LDA gives HfCo2 in Fd-3m (at 12 GPa) a lattice constant a of 6.595 Å, a density of 13.72 g/cm³, a mean distance to the nearest neighbour of 2.466 Å, a shortest distance from Hf to its first shell of neighbours of 2.734 Å, a longest distance from Hf to its first shell of neighbours of 2.856 Å and a change in volume of -4.490 %. As measured, HfCo2 (C15, Fd-3m) at ambient pressure has a = 6.896 Å (298 K).
PBEsol predicts that ZrTiN2 in P4/mmm (at 6 GPa) has a lattice constant a of 3.101 Å, a lattice constant c of 4.364 Å, a density of 6.613 g/cm³, a mean distance to the nearest neighbour of 2.182 Å, a shortest distance from Zr to its first shell of neighbours of 2.182 Å and a longest distance from Zr to its first shell of neighbours of 2.192 Å.
PBEsol predicts that TaVS5 in I4mm (at 4 GPa) has a lattice constant a of 6.253 Å, a lattice constant c of 10.29 Å, a density of 3.235 g/cm³, a mean distance to the nearest neighbour of 2.169 Å, a shortest distance from V to its first shell of neighbours of 2.100 Å and a longest distance from V to its first shell of neighbours of 2.195 Å.
PBE+U predicts that Gd3Pt7B2 in R-3m has a lattice constant a of 5.516 Å and a lattice constant c of 23.11 Å.